Ca6Mg3Ag (P21/m)
functional: r2SCAN
plasma energy ħω_p: 2.70 eV
rms electron group velocity at E_F: 3.16 ×10⁵ m/s
ρ_0λ product: 24.4 ×10⁻¹⁶ Ω m²
lowest plasma frequency ω_p: 2.54 eV
ħω_p (max): 2.92 eV
ρλ product along the best axis: 22.5 ×10⁻¹⁶ Ω m²

Ba2MgPd2Al (Ibam)
functional: r2SCAN+rVV10
plasma energy ħω_p: 2.92 eV
rms electron group velocity at E_F: 3.66 ×10⁵ m/s
ρ_0λ product: 23.6 ×10⁻¹⁶ Ω m²
lowest plasma frequency ω_p: 1.48 eV
ħω_p (max): 3.50 eV
ρλ product along the best axis: 16.9 ×10⁻¹⁶ Ω m²

FeB-type YPt
functional: r2SCAN
plasma energy ħω_p: 3.83 eV
rms electron group velocity at E_F: 4.68 ×10⁵ m/s
ρ_0λ product: 16.6 ×10⁻¹⁶ Ω m²
lowest plasma frequency ω_p: 3.13 eV
ħω_p (max): 4.24 eV
ρλ product along the best axis: 13.8 ×10⁻¹⁶ Ω m²

MgRhGe (I4/mmm)
functional: r2SCAN
plasma energy ħω_p: 4.66 eV
rms electron group velocity at E_F: 8.18 ×10⁵ m/s
ρ_0λ product: 19.1 ×10⁻¹⁶ Ω m²
lowest plasma frequency ω_p: 3.96 eV
ħω_p (max): 4.98 eV
ρλ product along the best axis: 17.5 ×10⁻¹⁶ Ω m²

Ba3Zn2In (P4/mmm)
functional: r2SCAN
plasma energy ħω_p: 4.00 eV
rms electron group velocity at E_F: 5.64 ×10⁵ m/s
ρ_0λ product: 18.2 ×10⁻¹⁶ Ω m²
lowest plasma frequency ω_p: 3.63 eV
ħω_p (max): 4.17 eV
ρλ product along the best axis: 16.2 ×10⁻¹⁶ Ω m²

La4Y11S22 (C2/m)
functional: r2SCAN
plasma energy ħω_p: 1.08 eV
rms electron group velocity at E_F: 3.91 ×10⁵ m/s
ρ_0λ product: 175 ×10⁻¹⁶ Ω m²
lowest plasma frequency ω_p: 0.35 eV
ħω_p (max): 1.71 eV
ρλ product along the best axis: 73.5 ×10⁻¹⁶ Ω m²

La4C2Br5 (Immm)
functional: r2SCAN+rVV10
plasma energy ħω_p: 1.76 eV
rms electron group velocity at E_F: 4.13 ×10⁵ m/s
ρ_0λ product: 70.7 ×10⁻¹⁶ Ω m²
lowest plasma frequency ω_p: 0.26 eV
ħω_p (max): 2.91 eV
ρλ product along the best axis: 26.4 ×10⁻¹⁶ Ω m²

Mg3Au5 (P4/mmm)
functional: r2SCAN
plasma energy ħω_p: 7.24 eV
rms electron group velocity at E_F: 11.5 ×10⁵ m/s
ρ_0λ product: 11.1 ×10⁻¹⁶ Ω m²
lowest plasma frequency ω_p: 7.24 eV
ħω_p (max): 7.25 eV
ρλ product along the best axis: 11.0 ×10⁻¹⁶ Ω m²

Sc2Pd3Zn (P-3m1)
functional: r2SCAN
plasma energy ħω_p: 4.69 eV
rms electron group velocity at E_F: 5.38 ×10⁵ m/s
ρ_0λ product: 12.7 ×10⁻¹⁶ Ω m²
lowest plasma frequency ω_p: 4.54 eV
ħω_p (max): 4.99 eV
ρλ product along the best axis: 11.2 ×10⁻¹⁶ Ω m²

SrPd2Sn4 (Pnma)
functional: r2SCAN
plasma energy ħω_p: 3.34 eV
rms electron group velocity at E_F: 4.96 ×10⁵ m/s
ρ_0λ product: 23.8 ×10⁻¹⁶ Ω m²
lowest plasma frequency ω_p: 2.83 eV
ħω_p (max): 4.05 eV
ρλ product along the best axis: 17.3 ×10⁻¹⁶ Ω m²

Ti5ZnBi3 (P63/mcm)
functional: r2SCAN
plasma energy ħω_p: 2.20 eV
rms electron group velocity at E_F: 2.70 ×10⁵ m/s
ρ_0λ product: 28.7 ×10⁻¹⁶ Ω m²
lowest plasma frequency ω_p: 2.12 eV
ħω_p (max): 2.24 eV
ρλ product along the best axis: 28.0 ×10⁻¹⁶ Ω m²

MgRuPtGa (Pmmm)
functional: r2SCAN
plasma energy ħω_p: 5.25 eV
rms electron group velocity at E_F: 7.02 ×10⁵ m/s
ρ_0λ product: 13.0 ×10⁻¹⁶ Ω m²
lowest plasma frequency ω_p: 3.82 eV
ħω_p (max): 5.97 eV
ρλ product along the best axis: 10.5 ×10⁻¹⁶ Ω m²